formula; symmetry; system; theory; remark; result
InGaZnO4; P2/m; N on O's site next to a vacancy of In, Ga and Zn ordered in rows, charge 0, spin 1, on the In site with 6 O at a mean 2.19 Å and the O site with 1 Ga and 3 In at a mean 2.15 Å, about C1 symmetry, nucleus: O with 1 N at 1.23 Å, part of the defect, 1.23 Å from the atom with the most spin; r2SCAN on HSE06 geometries; in a test radical the isotropic part was over 25% off the all-electron value; "a_iso(¹⁷O) -51.3 MHz; electron–nuclear dipolar coupling constant T for ¹⁷O (A∥ = A_iso + 2T) 38.7 MHz"
amorphous Si3N4 functionalized with fluorine at 4.3 atoms/nm² and NH at 4.3 groups/nm²; -; "reaction Hf(NMe2)4 → Hf(NMe2)3* + NMe2* (opening one of the surface's Si-N bonds; Hf(NMe2)4 = tetrakis(dimethylamido)hafnium), slab cell with a surface area of 1.16 nm²"; r2SCAN+rVV10; "not checked against measurements; its edge-sharing tetrahedra may be unusually reactive; one patch of a glass that a learned potential made; the slab has a lower form"; reaction energy from the separated reactants to the adsorbed products -1.42 eV
HNEtMe adsorbed on bare Rh(111); -; molecular adsorbate, areal density 1.01 nm⁻²; r2SCAN+rVV10; -; "sum of the net atomic Bader charges over the adsorbate 0.16 e; adsorption-induced work function change -1.25 eV"
rock salt AlN with Ge on 12.5% of the cation sites and compensating vacancies on 4.17% of the cation sites; -; stress-free, one quasi-random Al40Ge6N48 cell; r2SCAN+rVV10; this method missed its lab check; relative energy with respect to the wurtzite phase 335.9 meV per formula unit
Sc-doped, O-deficient tetragonal ZrO2 (P42/nmc) with Sc on 6.25% of cation sites and compensating vacancies on 1.56% of O sites; -; in-plane lattice fixed to the polar phase's (001) plane at +1% biaxial strain, most stable orientation of this phase, one Zr30Sc2O63 special quasirandom structure; LDA; "the same calculation in r2SCAN+rVV10 missed its lab check; functionals disagree widely"; "mean strain-clamped static permittivity, electronic plus ionic 52.1; out-of-plane static dielectric constant (constant strain, c axis in plane) 63.3; smallest principal component of the clamped static dielectric tensor 20.2; median principal value of the static relative permittivity tensor, constant strain 62.1; largest principal static relative permittivity ε^S 73.9"
CHCHC adsorbed on Ni(111); -; -; rev-vdW-DF2; -; "Bader net charge Q_ads -0.71 e; ΔΦ (after minus before adsorption) at one adsorbate per 0.85 nm² -0.47 eV; top harmonic vibrational frequency of the adsorbed species 3004 1/cm"
2,2,6,6-tetramethyl-3,5-heptanedione (enol) adsorbed on Si(100)-(2×1), with one OH and one H on each dimer, and every OH on the same side of the row; -; molecular adsorbate, areal density 0.42 nm⁻²; rev-vdW-DF2//r2SCAN+rVV10; not checked against measurements; Ead (negative values indicate attraction to the surface) -0.79 eV
the reaction Rh(Cp)* → Rh* + (Cp)* on Si-terminated MnP-type RhSi(011) (axes b < a < c); -; -; harmonic transition-state theory on rev-vdW-DF2; "this method missed its lab check on barriers; DFT didn't follow the whole path"; "log10 of the forward rate coefficient in s⁻¹ at 200 °C -7.0; log10 of the forward rate coefficient in s⁻¹ at 300 °C -3.6; log10 of the forward rate coefficient in s⁻¹ at 400 °C -1.3; log10(k_rev/s⁻¹) at 300 °C, per site at unit coverages 7.2"